{"compound": "gaseous TaCl5", "system": "10 Pa in N2 diluent (100 Pa)", "method": "ωB97M-V//PBE0-D3(BJ)", "remark": "not checked against measurements", "log10 of the equilibrium share of formula units existing as monomer at 100 °C": 0.0, "log10 of the equilibrium share of formula units existing as monomer at 200 °C": 0.0, "log10 of the equilibrium share of formula units existing as monomer at 300 °C": 0.0, "log10 of the equilibrium share of formula units existing as monomer at 400 °C": 0.0}
{"compound": "gaseous MoO2I2", "system": "10 Pa in N2 diluent (100 Pa)", "method": "ωB97M-V//PBE0-D3(BJ)", "remark": "not checked against measurements", "log10 of the equilibrium share of formula units existing as monomer at 100 °C": 0.0, "log10 of the equilibrium share of formula units existing as monomer at 200 °C": 0.0, "log10 of the equilibrium share of formula units existing as monomer at 300 °C": 0.0, "log10 of the equilibrium share of formula units existing as monomer at 400 °C": 0.0}